Computed values

## AgSe (1 1 0) (F-43m, No. 216), 19.0 Å film
r2SCAN+D3(BJ) results
work function Φ: 6.0 eV